Calculated properties

Crystal & Space group & Functional & Remark & Mean electron effective mass [m_e] \\
\hline
NbCoSi & No. 216 & EV93 & - & 0.23 \\
Al7P4Sb3 & No. 160 & rev-vdW-DF2 & doubtful: the gap is so narrow that the bands may be inverted & 0.37 \\